Cu, (001) plane strained biaxially by -0.75% / DFT-LDA / DOS near EF (about ±0.2 eV): 0.276 states/eV per atom / mean Fermi speed: 11.50 10⁵ m/s / directionally averaged bare plasma frequency: 9.535 eV / bare in-plane plasma frequency ωp,ab: 9.531 eV / Drude plasma energy ħω_p along the c axis: 9.541 eV / direction-averaged resistivity scaling figure of merit (ρ0λ): 6.278 10⁻¹⁶ Ω m² [experiment: unstrained Cu (Fm-3m): plasma energy 8.88 eV (Drude fit to measured dielectric function), plasma energy 9.3 eV (optical constants)]